First-principles data

[r2SCAN] interstitial O2 molecule in 1:4:1 amorphous In-Ga-Zn oxide (ratio In:Ga:Zn), mean over sites beside voids (remark: a learned potential made the glass; not checked against measurements, and a related check on crystals missed): effective U of the defect = 0.05 eV
[TASK] interstitial O near the interface of SiO2 on the polar faces of 4H-SiC (model 3), 0.7 Å into the amorphous SiO2 from interface 1, the Si face, (0001), of 4H-SiC against SiO2, bonded to 1 C + 1 Si at charge +2, bonded to 2 Si at charge -2 (remark: one site in one model; the same calculation in HSE06 missed its lab check): Hubbard U of the defect level, U_eff, with q = +1 as the middle charge state = -0.33 eV
[r²SCAN+rVV10] an O vacancy near the interface of amorphous HfO2 on monolayer WSe2, 5.2 Å into the amorphous HfO2 from interface 1, at a site bonded to 4 Hf (remark: one site in one model; a nearby site is lower; a lower state of another sort isn't counted; a lower structure may be missing; the same calculation in HSE06 missed its lab check): Hubbard U of the defect level, U_eff, with q = +1 as the middle charge state = 0.03 eV
[TASK] V_Si near the interface of HfO2 over SiO2 on Si(110), 2.8 Å into the Si from interface 1, the upper (110) face of Si against SiO2, at a site bonded to 4 Si (remark: one site in one model; includes a wider rearrangement of the stack; the same calculation in HSE06 missed its lab check): Hubbard U of the defect level, U_eff, with q = 0 as the middle charge state = 2.11 eV
[HSE06] interstitial Cu near the a-Al2O3/a-InGa3Zn2O8 interface, 1.0 Å into the amorphous InGa3Zn2O8 from interface 2, bonded to 4 O at charge +3, bonded to 2 O at charge +1 (remark: one site in one model; includes a wider rearrangement of the stack; the defect moves or rebonds away from this site; not converged with the cell's size): Hubbard U of the defect level, U_eff, with q = +2 as the middle charge state = 2.21 eV
[HISS] V_As near the HfO2/InAs(001) interface (In-terminated InAs), 8.1 Å into the InAs from interface 1, the upper cation-terminated (001) face of InAs against HfO2, at a site bonded to 4 In (remark: one site in one model; the same calculation in HSE06 missed its lab check): Hubbard U of the defect level, U_eff, with q = +2 as the middle charge state = -0.49 eV, Hubbard U of the defect level, U_eff, with q = +1 as the middle charge state = 0.98 eV, Hubbard U of the defect level, U_eff, with q = 0 as the middle charge state = -0.20 eV, Hubbard U of the defect level, U_eff, with q = -1 as the middle charge state = 0.63 eV
[HISS] interstitially incorporated O close to where the Al2O3 film meets the 4H-SiC(0001) substrate, 5.0 Å into the 4H-SiC from interface 2, the C face, (000-1), of 4H-SiC against Al2O3, bonded to 1 C + 2 Si at charge +2, bonded to 3 Si at charge -2 (remark: one site in one model; the same calculation in HSE06 missed its lab check): Hubbard U of the defect level, U_eff, with q = +1 as the middle charge state = 0.66 eV
[HSE06] O vacancy in the interfacial region between an amorphous Al2O3 film and the ZnO(11-20) substrate, 1.7 Å into the amorphous Al2O3 from interface 1, at a site bonded to 3 Al (remark: one site in one model; a nearby site is lower; a lower state of another sort isn't counted; a lower structure may be missing; this method missed its lab check): Hubbard U of the defect level, U_eff, with q = +1 as the middle charge state = -0.88 eV